Computed values

| compound | space group | system | theory | calculated VBM–CBM gap [eV] | experiment |
|---|---|---|---|---|---|
| Zn2SeTe | P-4m2 | - | HSE06 hybrid DFT | 1.58 | ZnSe0.5Te0.5 (alloy, F-43m): band gap 2.12 eV |
| ordered GaTe0.25Se0.75 | P3m1 | biaxially strained by +1.6% in the (0001) plane | HSE06@PBE | 0.67 | - |